orthorhombic Bi4Se3S3 [Pmc21], (001) face by band alignment in G0W0 (on r2SCAN's bands) → ionisation energy of the most stable surface (G₀W₀) 6.19 eV, electron affinity χ at the G_0W_0 level 4.45 eV
orthorhombic HfGeTe3 [Pnma] by DFT-HSE06 → theoretical direct gap E_g^dir 0.54 eV, theoretical band gap in the presence of spin-orbit coupling 0.36 eV, density 6.22 g cm⁻³, E_hull (compound itself excluded from the hull) 27 meV atom⁻¹